| formula | symmetry | functional | result |
|---|---|---|---|
| Al16Ir9La2 | Immm | r²SCAN | CIELAB lightness L* 74; CIE a* 3; b* 3; C* 4 |
| Li4MnV3O8 | C2/m | r2SCAN+U | electron band mass 4.50 m_0 |